Simulation summary

According to PBE+rVV10L, SiC (P3m1) has a ΔE relative to the WZ phase of -2.77 meV/atom.
At the SevenNet-l3i5 (machine-learned potential) level, GaP (gallium phosphide) (No. 166) shows a ΔE relative to the WZ phase of 129.7 meV/atom.
According to GFN1-xTB (tight binding), rock salt AlP (No. 225) has a ΔE relative to the WZ phase of 176.1 meV/atom.
According to MACE-MPA-0 (machine-learned potential), rock salt CdS (No. 225) (remark: doubtful: it includes the strain energy of another functional's geometry) has a ΔE relative to the WZ phase of 137.5 meV/atom.
At the PBEsol level, ZnO (P63/mmc) (remark: doubtful: it includes the strain energy of another functional's geometry) shows a ΔE relative to the WZ phase of 273.5 meV/atom.
At the Stillinger-Weber (force field) level, 6H-ZnS (initially P63mc, polymorph 1) shows a ΔE relative to the WZ phase of 0.00 meV/atom.
According to r²SCAN+rVV10, rock salt InN (No. 225) has a ΔE relative to the WZ phase of 138.5 meV/atom.
According to GFN1-xTB (tight binding), BP (P63/mmc) has a ΔE relative to the WZ phase of 497.0 meV/atom.
At the PBEsol level, zinc blende GaN (No. 216) shows a ΔE relative to the WZ phase of 5.84 meV/atom.
According to PBE, layered hexagonal AlN (P63/mmc) has a ΔE relative to the WZ phase of 115.4 meV/atom.
According to SevenNet-0 (machine-learned potential), MnN (P63/mmc) (remark: not the ground state) has a ΔE relative to the WZ phase of 1.85 meV/atom.
At the PBEsol+D3 level, zinc blende CuCl (No. 216) (initialized in the R3m phase) (remark: doubtful: it includes the strain energy of another functional's geometry) shows a ΔE relative to the WZ phase of -0.27 meV/atom.
At the PBE level, SiGe (No. 6) shows a ΔE relative to the WZ phase of -20.64 meV/atom.
At the PBE level, MgO (magnesium oxide) (No. 216) shows a ΔE relative to the WZ phase of 33.02 meV/atom.
At the revPBE+D3(BJ) level, BeSe (beryllium selenide) (No. 136) shows a ΔE relative to the WZ phase of 79.11 meV/atom.
At the GFN1-xTB (tight binding) level, zinc blende BN shows a ΔE relative to the WZ phase of -23.74 meV/atom.
At the WC level, InSb (indium antimonide) (No. 194) (remark: doubtful: it includes the strain energy of another functional's geometry) shows a ΔE relative to the WZ phase of 95.14 meV/atom.
At the PBE level, δ-WN (P-6m2) (remark: doubtful: it includes the strain energy of another functional's geometry) shows a ΔE relative to the WZ phase of -6.18 meV/atom.